DFT results

r2SCAN predicts that MnAl2Si (space group P21/c) has a net spin moment of 0.00 μB/atom.
PBEsol gives strontium thiocyanate (space group C2/c, monoclinic) a net spin moment of 0.00 μB/atom.
r2SCAN gives Y6BeSe5 (space group C2/m, monoclinic) a net spin moment of 0.00 μB/atom.
r2SCAN+U gives LaCrSbO6 (space group Cc, monoclinic) a net spin moment of 0.00 μB/atom.
r2SCAN+U gives CuMgV2O7 (space group Cc) a net spin moment of 0.00 μB/atom.
PBEsol gives Er2Rh3Si (space group R-3m, rhombohedral) (remark: 4f moments left out) a net spin moment of 0.00 μB/atom.
r2SCAN predicts that MnNi3Ge2 (space group P63/mmc, hexagonal) has a net spin moment of 0.00 μB/atom.
r2SCAN predicts that Sc5As4S (space group Immm, orthorhombic) has a net spin moment of 0.00 μB/atom.